DFT results

* AuCuSe3Te [P21/m, no. 11]: r²SCAN ⟨V_Bader⟩(Cu) 15.5 Å3, ⟨V_Bader⟩(Au) 23.1 Å3, ⟨V_Bader⟩(Te) 30.3 Å3, ⟨V_Bader⟩(Se) 26.0 Å3